{"compound": "monoclinic PtPdSe2S2", "space_group": "C2/m", "method": "rev-vdW-DF2", "formation energy per atom [eV/atom]": -0.3}
{"compound": "monoclinic Al3In5P8", "space_group": "C2/m", "method": "PET-OMat-S (machine-learned potential)", "formation energy per atom [eV/atom]": 0.0}
{"compound": "monoclinic Zn3Mo2O9", "space_group": "P21/m", "method": "SOGGA11", "formation energy per atom [eV/atom]": -1.6}
{"compound": "rhombohedral Ca2Pd6Si", "space_group": "R-3m", "method": "mBEEF", "remark": "doubtful: it includes the strain energy of another functional's geometry", "formation energy per atom [eV/atom]": -0.8}
{"compound": "hexagonal Hf3Pt2Ag3", "space_group": "P-62m", "method": "DFT (PBEsol)", "formation energy per atom [eV/atom]": -0.5}
{"compound": "triclinic ZnAs2F12", "space_group": "P-1", "system": "two-dimensional (2D) nanosheet, 1-layer", "method": "r2SCAN+D3(BJ)", "formation energy per atom [eV/atom]": -2.3}
{"compound": "Hf4Ir3RhAs4", "space_group": "P-43m", "method": "LAK", "formation energy per atom [eV/atom]": -1.0}
{"compound": "LiMgLa2Rh2Si4", "space_group": "C222", "method": "DFT (r2SCAN)", "formation energy per atom [eV/atom]": -0.8}
{"compound": "rhombohedral BaSrCuGe", "space_group": "R3m", "method": "hybrid DFT (HSE06)", "remark": "doubtful: it includes the strain energy of another functional's geometry", "formation energy per atom [eV/atom]": -0.4}
{"compound": "monoclinic La6PS5", "space_group": "C2/m", "method": "PET-MAD-S 1.6 (machine-learned potential)", "formation energy per atom [eV/atom]": -2.4}
{"compound": "HfSnPtS6", "space_group": "P312", "system": "sheet, 1 layer", "method": "rVV10", "formation energy per atom [eV/atom]": -0.7}
{"compound": "cubic AuAg3In8", "space_group": "Pm-3m", "method": "SevenNet-0 (machine-learned potential)", "formation energy per atom [eV/atom]": -0.1}
{"compound": "trigonal Li2IrI6", "space_group": "P-31m", "method": "rVV10", "formation energy per atom [eV/atom]": -0.9}
{"compound": "monoclinic InSnI3", "space_group": "C2/m", "method": "MACE-MPA-0+D3(BJ) (machine-learned potential)", "formation energy per atom [eV/atom]": -0.8}
{"compound": "Mn2Ni10Al3Ga", "space_group": "Amm2", "method": "DFT (PBEsol)", "formation energy per atom [eV/atom]": -0.3}
{"compound": "trigonal RbMoTeO6", "space_group": "P312", "method": "DFT (r2SCAN)", "formation energy per atom [eV/atom]": -1.7}
{"compound": "tetragonal Cs2PbF2Cl2", "space_group": "I4/mmm", "method": "PET-MAD-S 1.6 (machine-learned potential)", "formation energy per atom [eV/atom]": -2.4}
{"compound": "tetragonal Ta3W4", "space_group": "I4/mmm", "method": "DFT (PBEsol)", "formation energy per atom [eV/atom]": -0.1}
{"compound": "trigonal GaAlAs2", "space_group": "P-3m1", "method": "SCAN+rVV10", "remark": "doubtful: it includes the strain energy of another functional's geometry", "formation energy per atom [eV/atom]": -0.1}
{"compound": "NiPd7B4", "space_group": "Cm", "method": "DFT (r2SCAN)", "formation energy per atom [eV/atom]": -0.2}
{"compound": "IrPtNi2Si4", "space_group": "Pm", "method": "MACE-MPA-0 (machine-learned potential)", "formation energy per atom [eV/atom]": -0.6}
{"compound": "trigonal Ba4AlIn3Sn4H4", "space_group": "P3m1", "method": "hybrid DFT (HSE06)", "formation energy per atom [eV/atom]": -0.5}
{"compound": "rhombohedral BaLa3", "space_group": "R-3m", "method": "PET-OMAD-S (machine-learned potential)", "formation energy per atom [eV/atom]": 0.1}
{"compound": "BaPt4Si4", "space_group": "I4/m", "method": "OFR2", "remark": "doubtful: it includes the strain energy of another functional's geometry", "formation energy per atom [eV/atom]": -0.8}
{"compound": "orthorhombic Pd2CuSn", "space_group": "Pmmm", "method": "DFT-LDA", "remark": "doubtful: it includes the strain energy of another functional's geometry", "formation energy per atom [eV/atom]": -0.3}
{"compound": "hexagonal LaPtPdIn", "space_group": "P-6m2", "method": "r2SCAN+SOC", "remark": "doubtful: it includes the strain energy of another functional's geometry", "formation energy per atom [eV/atom]": -0.9}
{"compound": "monoclinic Zr2NiSi2", "space_group": "C2/m", "method": "hybrid DFT (HSE06)", "remark": "doubtful: it includes the strain energy of another functional's geometry", "formation energy per atom [eV/atom]": -1.0}
{"compound": "monoclinic Sc2Zr3C4", "space_group": "C2/m", "method": "vdW-DF3-opt2", "remark": "doubtful: it includes the strain energy of another functional's geometry", "formation energy per atom [eV/atom]": -0.8}
{"compound": "hexagonal HfAuAl", "space_group": "P-62m", "method": "hybrid DFT (HSE06)", "remark": "doubtful: it includes the strain energy of another functional's geometry", "formation energy per atom [eV/atom]": -0.6}
{"compound": "BaSr", "space_group": "Fd-3m", "method": "DFT (r2SCAN)", "formation energy per atom [eV/atom]": 0.0}
{"compound": "tetragonal YPd4Ga8", "space_group": "I4/mmm", "method": "DFT (PBEsol)", "formation energy per atom [eV/atom]": -0.6}
{"compound": "Y4In5Se3", "space_group": "C2/m", "method": "DFT (r2SCAN)", "formation energy per atom [eV/atom]": -1.0}